Calculated properties

| formula | symmetry | system | functional | remark | result |
|---|---|---|---|---|---|
| ZrNb5 | P2/m | uniaxial [010] strain of -0.75% | ADP (force field) | - | strain energy 0.332 meV per atom; applied uniaxial stress (σ > 0 for tension) -0.762 GPa |
| SbAs7 | Pm | (100) biaxial strain, ε = +1.5% | PBE+D3(BJ) | - | strain energy 2.419 meV per atom; mean in-plane normal stress in the tension-positive convention 1.153 GPa |
| tetragonal lanthanum oxyfluoride | - | [110] axis strained by -3.6%, remaining dimensions unchanged | PBE+D3 | - | strain energy 13.92 meV per atom; applied uniaxial stress (σ > 0 for tension) -7.790 GPa |
| MnB2VO6 | R-3 | +2.25% [11-20]/[1-100] shear strain | MACE-MPA-0 (machine-learned potential) | - | strain energy 1.216 meV per atom; τ 1.774 GPa |
| InGaNAs | R3m | +2% uniaxial strain along [0001], other dimensions held | SevenNet-l3i5 (machine-learned potential) | - | strain energy 3.172 meV per atom; applied uniaxial stress (σ > 0 for tension) 2.524 GPa |
| SnZnS2 | R3m | (0001) biaxial strain, ε = -1.2% | rev-vdW-DF2 | - | strain energy 2.672 meV per atom |
| ordered In0.8Ga0.2As | Imm2 | +2.25% [010]/[100] shear strain | PET-MAD-S 1.6+D3(BJ) (machine-learned potential) | - | strain energy 0.751 meV per atom; τ 0.390 GPa |
| AgCu | P4/mmm | +1.5% uniaxial strain along [001] | GGA-PBEsol | doubtful: the k-mesh, or the interpolation on it, may be too coarse | strain energy 0.339 meV per atom; applied uniaxial stress (σ > 0 for tension) 0.940 GPa |
| GeSi5 | Cm | (001) biaxial strain, ε = +1.2% | GFN1-xTB (tight binding) | - | strain energy 3.147 meV per atom; mean in-plane normal stress in the tension-positive convention 1.714 GPa |
| 3C-silicon carbide | - | (110) biaxial strain, ε = +1.5% | EDIP (force field) | - | strain energy 7.095 meV per atom; mean in-plane normal stress in the tension-positive convention 7.194 GPa |
| B20 cobalt monosilicide | P2_13 | (001) biaxial strain, ε = -4.5% | GFN1-xTB (tight binding) | - | strain energy 56.66 meV per atom; mean in-plane normal stress in the tension-positive convention -18.43 GPa |
| Na2NiO2 | Immm | uniaxial [100] strain of +1% | DFT-LDA | - | strain energy 0.871 meV per atom; applied uniaxial stress (σ > 0 for tension) 2.406 GPa |